Computed values

Calculations on an O atom (neighbours Zn at 2.04 Å (which has 5 O), Zn at 2.07 Å (4 O), In at 2.08 Å (5 O), Zn at 2.15 Å (4 O); 2.41 Å from the defect) at an O vacancy (charge +2; the missing O was bonded to 1 In and 3 Zn; nearest metals Zn at 2.2 Å, Zn at 2.2 Å, Zn at 2.3 Å, In at 2.4 Å and Zn at 3.0 Å) in amorphous phase of In-Ga-Zn-O with 1:3:6 cation stoichiometry (broadened by 1 eV, energy scale aligned to the experimental peak of ZnO) with r²SCAN with a full core hole (remark: such values missed their lab check; a learned potential made the glass; includes a lasting rearrangement of the glass) yield an onset of the O K-edge absorption (where the cross-section reaches 0.25 Mb) of 531.43 eV, a centroid of the O K-edge absorption (over 528 to 548 eV) of 538.47 eV, a peak energy of the O K-edge absorption (1st of 4 peaks) of 533.5 eV, a peak energy of the O K-edge absorption (2nd of 4 peaks) of 536.1 eV, a peak energy of the O K-edge absorption (3rd of 4 peaks) of 540.3 eV and a peak energy of the O K-edge absorption (4th of 4 peaks) of 546.3 eV.